Calculated properties

Task: estimate the PET-OMat-S (machine-learned potential) result for Hg3Mg3ZnSe7 in R3.
Answer: enthalpy of formation -0.7 eV per atom

Q: What does SevenNet-0 (machine-learned potential) give for Ta2CuPdAl2 in C2/m?
A: The volume per atom is 15 Å³ per atom.

Q: What does SevenNet-0 (machine-learned potential) give for Pb3ZnSe4 in I-42m?
A: The volume per atom is 35 Å³ per atom.

Q: What does SevenNet-0 (machine-learned potential) give for BaVNiP2 in I-4m2 (+0.8% biaxial strain parallel to (110)) (remark: without LO-TO splitting)?
A: The highest optical phonon frequency at Γ is 319 cm⁻¹.